Simulation summary

HSE06 hybrid DFT gives a Sc$_{6}$ZnTe$_{2}$(10-10) slab (P-62m, No. 189) (slab thickness = 6.7 Å) a workfunction of 3.07 eV.
DFT (PBEsol) predicts that a TiNbGe(1 0 0) slab (P4/nmm, No. 129) (slab thickness = 10.8 Å) has a workfunction of 4.01 eV.
r2SCAN meta-GGA predicts that a Rh$_{3}$Si(1 0 1) slab (I4/mcm, No. 140) (slab thickness = 10.8 Å) has a workfunction of 4.86 eV.
DFT (PBEsol) gives the (0001) surface of PtCu3 (P63/mmc) (8.4 Å film) a workfunction of 5.16 eV.
HSE06 hybrid DFT predicts that the (110) surface of Pt3Pd2 (I4/mmm) (5.8 Å film) has a workfunction of 5.50 eV.
HSE06 hybrid DFT predicts that a ScPdSi(11-20) slab (P-6m2, No. 187) (slab thickness = 8.4 Å) has a workfunction of 4.02 eV.
r2SCAN meta-GGA predicts that a La$_{2}$GaAl$_{5}$(0 1 0) slab (Amm2, No. 38) (slab thickness = 16.5 Å) has a workfunction of 3.47 eV.
vdW-DF-cx gives a La$_{3}$Pt$_{4}$Ge$_{2}$(0 1 0) slab (C2/m, No. 12) (slab thickness = 6.5 Å) a workfunction of 3.42 eV.
HSE06 hybrid DFT predicts that a PdNiAu$_{6}$(1 0 0) slab (I4/mmm, No. 139) (slab thickness = 6.0 Å) (remark: doubtful) has a workfunction of 5.03 eV.
HSE06 hybrid DFT predicts that a Hf$_{6}$VAs$_{2}$(10-10) slab (P-62m, No. 189) (slab thickness = 19.1 Å) has a workfunction of 3.51 eV.
HISS gives a CoNiCu(1 1 0) slab (P4mm, No. 99) (slab thickness = 5.2 Å) a workfunction of 4.27 eV.
DFT (PBEsol) predicts that the (100) surface of ZrPd3 (I4/mmm) (4.0 Å film) has a workfunction of 4.47 eV.